| crystal | symmetry | system | method | remark | result |
|---|---|---|---|---|---|
| Zn₅S₂SeTe₂ | Cm, #8 | (001) in-plane biaxial strain of +1% | GGA-PBEsol | - | lowest zone-center optical phonon frequency (negative if imaginary) 49.81 1/cm |
| Al₅Ge | Cmmm, #65 | - | MACE-MPA-0 (machine-learned potential) | - | lowest zone-center optical phonon frequency (negative if imaginary) 74.32 1/cm |
| GaScLi₂Te₄ | I-4, #82 | - | r2SCAN meta-GGA | - | lowest zone-center optical phonon frequency (negative if imaginary) 46.26 1/cm; orientationally averaged electronic relative permittivity εr,∞ 6.029; polarization-averaged long-wavelength refractive index 2.455 |
| AuCs₃I₂ | I4/mmm, #139 | - | PET-MAD-S 1.6 (machine-learned potential) | - | lowest zone-center optical phonon frequency (negative if imaginary) 16.38 1/cm |
| 3R-indium monoselenide | - | sheared by +3.38% between the [1-100] and [11-20] axes | rVV10 | - | lowest zone-center optical phonon frequency (negative if imaginary) 37.33 1/cm |
| α′-InAg₃ | Pm-3m, #221 | uniaxially strained by -1% along [111] | GGA-PBEsol | doubtful: the k-mesh, or the interpolation on it, may be too coarse | lowest zone-center optical phonon frequency (negative if imaginary) 96.91 1/cm |
| PtS2Cl6 | P-1 | - | optB88-vdW | - | lowest zone-center optical phonon frequency (negative if imaginary) 61.23 1/cm |
| NbWAu8 | Cmmm | - | PET-MAD-S 1.6 (machine-learned potential) | - | lowest zone-center optical phonon frequency (negative if imaginary) 40.58 1/cm |